{"compound": "alpha2-Ti3Al", "system": "Au substitutional on Al (AuAl), 1 in 6", "method": "r²SCAN", "ΔE_sub [eV]": 0.45}